Simulation summary

Compound; Symmetry; Functional; Energy relative to the composition-weighted average of Ge3N4 and Si3N4 in their Fd-3m forms [meV atom⁻¹]
ordered Si2.5Ge0.5N4; R-3m; PET-MAD-S 1.6 (machine-learned potential); 28.13